Simulation summary

hexagonal Os [P6₃/mmc], freestanding (0001) thin film (t = 1.08 nm), 5-atomic-layer slab, ordered O adsorption on the top side at a coverage of 7.7 × 10¹⁴ atoms/cm² by RPBE on rescaled r2SCAN geometries (remark: not checked against measurements) => adsorption energy per O atom (against ½ O2, negative if bound, without zero-point energy) -2.28 eV